{"compound": "CsAuSe3", "space_group": "C2/c", "system": "(110) surface, 11.0 Å film", "method": "HISS", "remark": "doubtful: it includes the strain energy of another functional's geometry", "specific surface energy [J m⁻²]": 0.10}
{"compound": "Ca2RhIn3", "space_group": "P63/mmc, no. 194", "system": "neutral Ca vacancy defect, 36-atom host supercell", "method": "DFT-PBEsol", "electronic DOS in a window of about ±0.4 eV centered on the Fermi energy [states/eV per atom]": 0.542}
{"compound": "Mg3Pb4Se7", "space_group": "C2/m, no. 12", "system": "(110) surface, 8.0 Å thick", "method": "hybrid DFT (HSE06)", "IP [eV]": 5.44}
{"compound": "MgZn2Se2Te", "space_group": "Imm2", "method": "DFT (r2SCAN)", "V/N [Å³ per atom]": 25.9}
{"compound": "Cs4Li4SeS3", "space_group": "Cm", "method": "DFT (r2SCAN)", "V/N [Å³ per atom]": 36.2}
{"compound": "TaNb5As2P4", "space_group": "Cm", "system": "neutral As vacancy (site 1 of 2), 36-atom cell", "method": "r²SCAN+D3(BJ)", "electronic DOS in a window of about ±0.4 eV centered on the Fermi energy [states/eV per atom]": 0.320}
{"compound": "MgCe2Cu2", "space_group": "P4/mbm", "system": "(100) surface, 3.9 Å film", "method": "DFT-PBEsol", "average nearest-neighbour interatomic distance [angstrom]": 2.721, "min. internuclear distance [angstrom]": 2.698}
{"compound": "tI32-BaGe3", "method": "MACE-MPA-0 (machine-learned potential)", "bulk modulus [GPa]": 45}
{"compound": "NbMoS3Se", "space_group": "Cm", "system": "Bi substituting for Se (next to 3 Mo), 1 in 6", "method": "r²SCAN+D3(BJ)", "lattice parameter along the a axis [angstrom]": 12.59, "lattice parameter b [angstrom]": 3.299, "length of lattice vector c [angstrom]": 11.32, "average bond length at the dopant site (3 nearest neighbors) [angstrom]": 2.899, "relative change in volume per atom [%]": 1.150}
{"compound": "B3 ZnO", "system": "Ru-for-Zn substitution, 1 in every 16 substituted", "method": "DFT (r2SCAN)", "lattice parameter along the a axis [angstrom]": 4.582, "average bond length at the dopant site (4 nearest neighbors) [angstrom]": 2.113, "relative change in volume per atom [%]": 1.923}
{"compound": "W2TiVO8", "space_group": "Imm2, no. 44", "system": "(010) surface, 10.1 Å thick", "method": "DFT-PBEsol", "remark": "doubtful", "net magnetization [μB per atom]": 0.08}
{"compound": "ordered Cd0.8Hg0.2Se0.2Te0.8", "space_group": "Cm, no. 8", "method": "TM", "theoretical E_g (direct) [eV]": 0.235}
{"compound": "Fe2Co3", "space_group": "R-3m", "system": "(0001) surface, 10.1 Å film", "method": "optPBE-vdW", "remark": "not the ground state", "electronic DOS in a window of about ±0.2 eV centered on the Fermi energy [states/eV per atom]": 1.386, "near-E_F spin polarization [%]": -55.82, "highest spin magnetic moment among all atomic sites [Bohr magnetons]": 2.284}
{"compound": "Fe2Co3Ge", "space_group": "P-3m1, no. 164", "system": "neutral Ge vacancy defect, 36-atom supercell, referenced to the pure elements", "method": "GAM", "remark": "doubtful: it includes the strain energy of another functional's geometry", "defect formation enthalpy ΔH_f [eV]": 3.99}
{"compound": "Ba2CoReO6", "space_group": "Fm-3m", "system": "neutral Co vacancy, 40-atom cell", "method": "DFT-PBEsol", "remark": "not the ground state", "net magnetic moment of the simulation cell (spin only) [Bohr magnetons]": 7, "highest spin magnetic moment among all atomic sites [Bohr magnetons]": 2.393}
{"compound": "MgPtIn", "space_group": "I4mm", "system": "(100) surface, 5.2 Å film", "method": "DFT (LDA)", "remark": "doubtful: it includes the strain energy of another functional's geometry", "specific surface energy [J m⁻²]": 1.43}
{"compound": "Sc2ZrGa2", "system": "(101) slab, ca. 12 Å thick, in the ordered crystal's own setting, outermost Ga sites occupied by In", "method": "HISS", "electronic DOS in a window of about ±0.2 eV centered on the Fermi energy [states/eV per atom]": 0.668}
{"compound": "ordered Sc0.25In0.375Ga0.375N", "space_group": "P3m1, no. 156", "system": "neutral In vacancy defect (site 1 of 3), 48-atom host supercell", "method": "RS-DDH", "theoretical widest DOS gap near the Fermi level E_F [eV]": 0.626, "theoretical E_gap (HOMO-LUMO) [eV]": 0.626, "net magnetic moment of the simulation cell (spin only) [Bohr magnetons]": 3, "highest spin magnetic moment among all atomic sites [Bohr magnetons]": 0.663}
{"compound": "ZrPt6Ag", "space_group": "P4/mmm, no. 123", "system": "neutral Pt vacancy defect (next to 2 Ag, 8 Pt and 2 Zr), 32-atom host supercell", "method": "DFT (LDA)", "electronic DOS in a window of about ±0.4 eV centered on the Fermi energy [states/eV per atom]": 0.774}
{"compound": "Fr2PdBr6", "space_group": "Fm-3m, no. 225", "system": "(111) surface, 18.6 Å thick", "method": "DFT-PBEsol", "specific surface energy [J m⁻²]": 0.08}
{"compound": "Cu2HfS3", "space_group": "P21/m, no. 11", "system": "(100) surface, 18.1 Å thick", "method": "hybrid DFT (HSE06)", "specific surface energy [J m⁻²]": 0.26}
{"compound": "HfZr2MoC4", "space_group": "R3m, no. 160", "system": "(11-20) surface, 8.1 Å thick", "method": "DFT-PBEsol", "electronic DOS in a window of about ±0.2 eV centered on the Fermi energy [states/eV per atom]": 0.333}
{"compound": "Sc8FeCu2", "space_group": "C2/m, no. 12", "system": "(110) surface, 8.9 Å thick", "method": "DFT (r2SCAN)", "electronic DOS in a window of about ±0.2 eV centered on the Fermi energy [states/eV per atom]": 1.051}
{"compound": "Nb3W", "space_group": "R-3m, no. 166", "system": "(0001) surface, 5.6 Å thick", "method": "r²SCAN+SOC", "E_vac − E_F [eV]": 3.60}